Formula, Symmetry, Case, Functional, Remark, Result
HfCuGe, "P6_3/mmc, no. 194", -, r2SCAN, -, lowest Γ-point phonon frequency excluding acoustic modes (imaginary reported as negative) 67.43 cm^-1
LaSbO4, "C2/c, no. 15", cell parameters taken from LaBiO4, PBEsol, -, lowest Γ-point phonon frequency excluding acoustic modes (imaginary reported as negative) 85.27 cm^-1; average electronic part of the relative permittivity 4.601; isotropically averaged refractive index n(λ → ∞) 2.145
TiGaSi, Cmcm, -, PBEsol+DMFT, -, largest persistent d-electron local moment in the paramagnet 0.127 Bohr magnetons; maximum instantaneous local moment of a d shell 1.635 Bohr magnetons; mass enhancement m*/m 1.125
LaZnAs, P63/mmc, -, PET-MAD-S 1.6 (machine-learned potential), -, elastic stiffness c44 38.75 GPa; VRH Poisson's ratio 0.335; polycrystalline P-wave velocity 3.874 km s⁻¹; isotropic aggregate VS 1.931 km s⁻¹; Debye temperature from elastic constants 228.0 K
YNi2Ga, "P6_3/mmc, no. 194", -, LDA, -, electronic DOS in a window of about ±0.2 eV centered on the Fermi energy 0.577 states/eV per atom
Ir2CoAl4, "R-3m, no. 166", -, optPBE-vdW, -, E_f -0.78 eV per atom
Ca4PAsBr2, P2/m, -, PBEsol, doubtful, electron band mass 0.44 m_e
PdPt2Sb2, "R-3m, no. 166", -, r2SCAN, -, volume per atom 19.9 Å³/atom